First-principles data

CCHCCHC(a) → CCHC(a) + CHC(a) on the ruthenium (0001) surface
functional: r²SCAN+rVV10//rev-vdW-DF2
remark: not checked against measurements
ΔE of reaction with adsorbates at infinite separation: 0.03 eV

amorphous TiO2, reaction Ti-O + H2O → Ti-OH + H-O of one molecule with one Ti-O bond, at one 1.82 Å bond picked for a low product, with the attacked Ti bonded to 5 O, and the leaving O to 2 Ti at an angle of 146° to the bond
functional: rev-vdW-DF2 on r²SCAN+rVV10 geometries
remark: the same calculation in r2SCAN+rVV10 missed its lab check on reaction energies; a learned potential made the glass; other bonds change too; the search is unsure in glasses with a metal; the attacked bond doesn't fully break
ΔE_rxn (vs. free molecule + empty glass, negative = favourable): -0.65 eV

H atom transfer from adsorbed CH₃CCH to the Al-terminated θ-CuAl₂(001) surface, leaving CH₃CC*
functional: RPBE//rev-vdW-DF2
remark: not checked against measurements; the surface itself rearranges
ΔE of reaction with adsorbates at infinite separation: 0.95 eV

Al(CH₃)Cl* → Al(CH₃)* + Cl* on Cu(111)
functional: r²SCAN+rVV10//rev-vdW-DF2
remark: this method puts whole depositions too far uphill
ΔE of reaction with adsorbates at infinite separation: 0.07 eV

dissociation of adsorbed SiHI into SiI* and H* on Si-terminated NiSi₂(111)
functional: RPBE//rev-vdW-DF2
remark: not checked against measurements
ΔE of reaction with adsorbates at infinite separation: -0.18 eV

reaction Ir(EtCp)(chd)* + H* → Ir(chd)* + EtCpH* on Ir(111), EtCpH: 1-ethylcyclopentadiene, chd: 1,3-cyclohexadiene
functional: optB88-vdW//rev-vdW-DF2
remark: this method puts whole depositions too far uphill
ΔE of reaction with adsorbates at infinite separation: -2.42 eV

reaction PtCl2(CO)2* + Si* → PtCl(CO)2* + SiCl* on Si-terminated PtSi(011) (axes b < a < c)
functional: rev-vdW-DF2
remark: this method puts whole depositions too far uphill; a pose with a barely broken bond is lower; a bond is so stretched that an adsorbate may be little more than its pieces
ΔE of reaction with adsorbates at infinite separation: -0.99 eV

pristine W(110), reaction C2H5O* + H2 → EtOH + H* at a full inhibitor layer of ethanol (bound by EtOH → C2H5O* + ½ H2; 6.7 per nm²), 1.48 nm² cell
functional: optB88-vdW//r²SCAN+rVV10
remark: r2SCAN+rVV10 missed its lab check on layers' densities and losses
adsorbed-product state energy with respect to the isolated reactants: 0.25 eV
ΔE_rxn (separated reactants → separated products): 0.67 eV
ΔE, separated reactants → separated products, annealed surface: 0.55 eV
by-product desorption energy: 0.43 eV

the reaction CH2CHCH2* → CH2CHCH* + H* on Co(0001)
functional: RPBE//rev-vdW-DF2
remark: not checked against measurements
ΔE of reaction with adsorbates at infinite separation: 0.08 eV

the reaction SiHN(C(CH3)(NCH(CH3)2))(CH(CH3)2)* → iPr-amd* + SiH* on Ni-terminated δ-Ni2Si(100) (axes b < a < c), iPr-amd: N,N'-diisopropylacetamidinate
functional: r²SCAN+rVV10//rev-vdW-DF2
remark: not checked against measurements
ΔE of reaction with adsorbates at infinite separation: 0.26 eV

the reaction CH3I* → CH3* + I* on Si-terminated C54-TiSi2(111)
functional: optB88-vdW//rev-vdW-DF2
remark: not checked against measurements
ΔE of reaction with adsorbates at infinite separation: -1.12 eV

the reaction NHCHCHN* → NCHCHN* + H* on Al/Ni-terminated NiAl(110)
functional: optB88-vdW//rev-vdW-DF2
remark: not checked against measurements
ΔE of reaction with adsorbates at infinite separation: -0.10 eV

H-terminated Si(100)-(2×1) (one H per dimer atom), etch step (*Si)2(*SiH)SiH + F2(g) → (*Si)(*SiH)SiHF + *SiF (F2 breaking the Si-Si back bond; biaxially strained by +2%), 1.23 nm² cell
functional: rev-vdW-DF2//r²SCAN+rVV10
remark: not checked against measurements
energy of reaction (infinitely separated reactants to product): -6.69 eV

the reaction Ti(CH3CH(CH3)O)2(NH3)* → Ti(CH3CH(CH3)O)2(NH2)* + H* on N/Ti-terminated TiN(100)
functional: rev-vdW-DF2
remark: this method puts whole depositions too far uphill
ΔE of reaction with adsorbates at infinite separation: -0.31 eV

CHOH* → COH* + H* on Co/Si-terminated CoSi(100)
functional: rev-vdW-DF2
remark: not checked against measurements
ΔE of reaction with adsorbates at infinite separation: 0.52 eV

dissociation of adsorbed SiI₃N(CH₃)₂ into SiI₂N(CH₃)₂* and I* on Si-terminated Mo₃Si(110)
functional: r²SCAN+rVV10//rev-vdW-DF2
remark: not checked against measurements; an adsorbate has partly split
ΔE of reaction with adsorbates at infinite separation: -1.55 eV

amorphous SiOₓ with x = 1.75 (modelled as Si40O70), reaction Si-Si + HF → Si-F + H-Si of one molecule with one Si-Si bond, at one 2.32 Å bond picked as typical, with the attacked Si bonded to 3 O and 1 Si, and the leaving Si to 3 O and 1 Si at angles of 104°, 114° and 115° to the bond
functional: r²SCAN on r²SCAN+rVV10 geometries
remark: the same calculation in r2SCAN+rVV10 missed its lab check on reaction energies; the glass is a bond-switching model
ΔE_rxn (vs. free molecule + empty glass, negative = favourable): -0.81 eV

H-covered AlN(0001), reaction Al(CH3)3(g) + H* → Al(CH3)2* + CH4(g) (exchange with a surface group; the molecule's C atom bonds to the surface group's H atom, and the rest of the molecule stays on the surface) at a surface Al atom, H on three top atoms in four, 1.00 nm² cell
functional: ωB97M-V//r²SCAN+rVV10
remark: not checked against measurements; other bonds change too
ΔE_rxn from the separated reactants to the separated products: -1.81 eV
energy of the adsorbed products relative to the separated reactants, before desorption: -1.96 eV
product desorption energy: 0.14 eV

organosilicate glass (SiCOH) with one methyl group to each Si (modelled as Si22C22O33H66), reaction Si-O + HBr → Si-Br + H-O of one molecule with one Si-O bond, lowest found in a search over such bonds
functional: r²SCAN on r²SCAN+rVV10 geometries
remark: the same calculation in r2SCAN+rVV10 missed its lab check on reaction energies; the glass is a bond-switching model
ΔE_rxn (vs. free molecule + empty glass, negative = favourable): -0.02 eV

decomposition of adsorbed TaF₃ to adsorbed TaF₂ and adsorbed F on the nitrogen-terminated (101̄1) face of ε-TaN
functional: r²SCAN+rVV10//rev-vdW-DF2
remark: this method puts whole depositions too far uphill
ΔE of reaction with adsorbates at infinite separation: -0.43 eV

Mo(110) whose terrace holds 3.6 Cl atoms per nm², etch step *MoCl + *Cl → MoCl2(g) (the Mo is an adatom, and takes Cl from the terrace), 1.12 nm² cell
functional: rev-vdW-DF2//r²SCAN+rVV10
remark: not checked against measurements
reaction energy to the adsorbed products, before desorption: 0.13 eV
reaction energy to the adsorbed product in its most stable configuration found: -0.23 eV

dissociation of adsorbed CH₂NH into CHNH* and H* on Si-terminated CoSi₂(111)
functional: rev-vdW-DF2
remark: not checked against measurements
ΔE of reaction with adsorbates at infinite separation: 0.10 eV

dried non-crystalline SiO₂ featuring exposed, strained Si sites and free OH groups at an areal density of 1.4 nm⁻², reaction MoO2Cl2 → MoO2Cl2* (in which the surface's O-Si bond parts) at a full inhibitor layer of (dimethylamino)trimethylsilane (bound by SiMe3(NMe2) → SiC3H9* + C2H6N*; 0.7 per nm²), 1.45 nm² cell
functional: rev-vdW-DF2//r²SCAN+rVV10
remark: not checked against measurements; one patch of a glass that a learned potential made; the slab has a lower form
adsorbed-product state energy with respect to the isolated reactants: -1.37 eV

amorphous Ta2O5 with 4.7 OH per nm², reaction [C5H7O2]* + HfCl4 → Cl* + [C5H7O2]HfCl3* at a full inhibitor layer of acetylacetone (enol) (bound by Hacac + OH* → C5H7O2* + H2O; 3.1 per nm²), 1.27 nm² cell
functional: optB88-vdW//r²SCAN+rVV10
remark: not checked against measurements; in the adsorbed product the ligand only bridges to the surface; one patch of a glass that a learned potential made; the slab has a lower form
adsorbed-product state energy with respect to the isolated reactants: -1.20 eV

otherwise H-covered Si(001)-2×1, reaction Ga(CH3)3(g) → Ga(CH3)2* + CH3* (dissociative adsorption) at neighbouring atoms of two dimers in one row (bare Ge and bare Ge), 2.36 nm² cell
functional: r²SCAN+rVV10
remark: not checked against measurements
E_rxn (product vs. separated reactants): -2.47 eV

the reaction CH3N(CH)CH2* → CH3N(CH)CH* + H* on Al/Ir-terminated IrAl(110)
functional: optB88-vdW//rev-vdW-DF2
remark: not checked against measurements
ΔE of reaction with adsorbates at infinite separation: -0.16 eV

dissociation of adsorbed CH₃OH into adsorbed CH₃O and H on CH₂CHCH₂-precovered Rh(111) (3.0 CH₂CHCH₂ per nm²), 1.01 nm² cell
functional: RPBE//rev-vdW-DF2
remark: not checked against measurements
ΔE of reaction with adsorbates at infinite separation: 0.28 eV

PH_ads → H_ads + P_ads on tetragonal-phase MoSi₂(112), Si-terminated
functional: RPBE//rev-vdW-DF2
remark: not checked against measurements; the surface itself rearranges
ΔE of reaction with adsorbates at infinite separation: -0.82 eV

the reaction SiClOH* → SiOH* + Cl* on Si-terminated tetragonal WSi2(112)
functional: r²SCAN+rVV10//rev-vdW-DF2
remark: not checked against measurements
ΔE of reaction with adsorbates at infinite separation: -0.24 eV

SiF₂CH₃* → CH₃* + SiF₂* on Si-terminated Mo₅Si₃(110)
functional: optB88-vdW//rev-vdW-DF2
remark: not checked against measurements
ΔE of reaction with adsorbates at infinite separation: 0.03 eV

silicon-rich hydrogenated amorphous silicon nitride (SiN:H) with 13% H (modelled as Si52N56H16), reaction Si-N + HF → Si-F + H-N of one molecule with one Si-N bond, at one 1.75 Å bond picked for a low transition state, with the attacked Si bonded to 3 N and 1 Si, and the leaving N to 3 Si at angles of 113° and 116° to the bond
functional: rev-vdW-DF2 on r²SCAN+rVV10 geometries
remark: the same calculation in r2SCAN+rVV10 missed its lab check on reaction energies; the glass is a bond-switching model; the attacked bond doesn't fully break
ΔE_rxn (vs. free molecule + empty glass, negative = favourable): -0.81 eV

surface reaction Al(CH₃CH(CH₂)CH₃)2Cl(ads) → Al(CH₃CH(CH₂)CH₃)2(ads) + Cl(ads) on Al₃Ta(110) with Al termination
functional: r²SCAN+rVV10//rev-vdW-DF2
remark: this method puts whole depositions too far uphill; a pose with a barely broken bond is lower
ΔE of reaction with adsorbates at infinite separation: 0.46 eV